Simulation summary

MgHgCd2Se4 (P2221) (2 + 2 superlattice) was studied in optB88-vdW, where its computed band gap equals 0.44 eV.

trigonal CMoNNb (P-3m1) (2 + 2 superlattice) was studied in TM, where its density of states within about 0.4 eV of the Fermi level equals 0.527 states/eV per atom.

Within HSE06+D3, a nanosheet of Bi2Po2S is found to have a computed smallest direct gap of 1.278 eV.

rhombohedral niobium carbide Nb4C3 (R-3m) was studied in HSE12, where its computed band gap equals 0.00 eV.

tetragonal molybdenum tungsten boride MoWB (P4/mbm) (1 + 1 superlattice) was studied in HSE, where its density of states within about 0.4 eV of the Fermi level equals 0.439 states/eV per atom.

rhombohedral Br3I3Rb2Zr (R-3m) (2 + 2 superlattice) was studied in PET-OMat-S (machine-learned potential), where its volume equals 42.6 Å³ per atom.

orthorhombic iridium tin germanide Ir2SnGe (Pbcm) (2 + 2 superlattice) was studied in SOGGA (remark: doubtful: it includes the strain energy of another functional's geometry), where its formation energy equals -0.29 eV per atom.

Within r²SCAN, triclinic AlGaGe4Ni4Si2 (P1) (1 + 1 superlattice) is found to have a volume of 13.9 Å³ per atom.

Within HSE, Ti2TaMoCu2 (P4mm) (1 + 1 superlattice) is found to have a computed band gap of 0.00 eV.

trigonal AlCu3GaHf2Ni (P3m1) (1 + 1 superlattice) was studied in PET-OMat-S (machine-learned potential), where its shear modulus (Hill average) equals 63.56 GPa, its Young's modulus (Hill average) equals 164.7 GPa, its elastic constant C11 equals 218.6 GPa, its elastic constant C12 equals 101.3 GPa, its elastic constant C13 equals 84.63 GPa and its elastic constant C33 equals 232.1 GPa.

monoclinic GaLaSeTe (Pm) (4 + 4 superlattice) was studied in r²SCAN, where its density equals 6.265 g/cm³, its mean distance to the nearest neighbour equals 2.820 Å, its lattice constant a equals 8.107 Å, its lattice constant b equals 4.447 Å, its lattice constant c equals 12.21 Å and its β of the conventional cell equals 90.17 °.

orthorhombic MoPtPd intermetallic (Imm2) was studied in r²SCAN, where its volume equals 15.0 Å³ per atom.

Within rVV10, a nanosheet of At2Sn is found to have a computed band gap of 1.55 eV.

Within HSE, tetragonal aluminum telluride Al2Te3 (I41md) is found to have a mean electron effective mass of 0.39 electron masses.

monoclinic HfSe2TaTe2 (Cm) was studied in rVV10, where its volume equals 26.8 Å³ per atom.

Within optB88-vdW, CoPt2NiAl4 (Pmmm) (remark: doubtful: it includes the strain energy of another functional's geometry) is found to have a formation energy of -0.78 eV per atom.